Benchmark for α-Fe2O(PO4)

Density
- calculated, r2SCAN+U: 4.13 g/cm³
- experiment: 4.18 g/cm³ (single crystal, direct density measurement)